First-principles data

LAK on r2SCAN geometries run on amorphous mixed oxide of indium, gallium and zinc in the atomic proportions 1:3:6, O atom (bonded to 4 Zn; 3.35 Å from the defect) at an O vacancy holding one H (charge +1; as H on metal; the missing O was bonded to 1 Ga and 2 Zn; nearest metals Zn at 1.8 Å, Ga at 1.8 Å, Ga at 2.8 Å, Zn at 2.9 Å and Zn at 3.4 Å) (remark: such values missed their lab check; a learned potential made the glass; the sign means little, as η is near 1) finished: ¹⁷O C_Q = -3.08 MHz
r2SCAN with semicore states run on amorphous Ga-Zn-O with Ga:Zn = 2:1, O atom (bonded to 2 Ga and 1 Zn at 1.82 to 2.01 Å) (the lower in coupling of 2 such), pristine structure from quench run 7 (remark: such values missed their lab check; a learned potential made the glass) finished: ¹⁷O C_Q = -3.71 MHz
LAK on r2SCAN geometries run on amorphous mixed oxide of indium, gallium and zinc in the atomic proportions 1:4:1, O atom (bonded to 1 In and 2 Ga; 1.86 Å from the defect) at interstitial H (charge +1; as a hydroxyl; nearest metals Ga at 2.4 Å, Ga at 2.4 Å, Ga at 2.7 Å, In at 3.1 Å and Ga at 3.1 Å) (remark: such values missed their lab check; a learned potential made the glass) finished: ¹⁷O C_Q = 4.02 MHz
LAK on r2SCAN geometries run on amorphous mixed oxide of indium, gallium and zinc in the atomic proportions 4:1:1, O atom (bonded to 3 In and 1 Zn at 1.93 to 2.48 Å), pristine structure from quench run 7 (remark: such values missed their lab check; a learned potential made the glass) finished: ¹⁷O C_Q = 3.13 MHz